Computed values

formula  space group  case  functional  remark  surface energy σ [J m-2]
hexagonal GaGeN2Ti4(11-20)  P-6m2  6.0 Å thick  LDA  doubtful: it includes the strain energy of another functional's geometry  2.42
K2MgGeSe4  I-42m  (001) surface, 10.0 Å film  WC  doubtful: it includes the strain energy of another functional's geometry  0.77
orthorhombic Pd2Ta(100)  Immm  4.3 Å thick  PET-MAD-S 1.6 (machine-learned potential)  -  2.38
tetragonal La2PdRh2(101)  P4/mbm  5.1 Å thick  HSE06  doubtful: it includes the strain energy of another functional's geometry  1.03
tetragonal CaPt5Y4(101)  P4/mmm  13.5 Å thick  HSE06  doubtful: it includes the strain energy of another functional's geometry  1.49
monoclinic F3In2(010)  C2/m  8.6 Å thick  PBEsol  -  0.26
YScSb  P4/nmm  (100) surface, 4.3 Å film  LDA  doubtful: it includes the strain energy of another functional's geometry  1.37
tetragonal C3Si2Ta(100)  I-4m2  7.9 Å thick  PET-OMAD-S (machine-learned potential)  -  2.07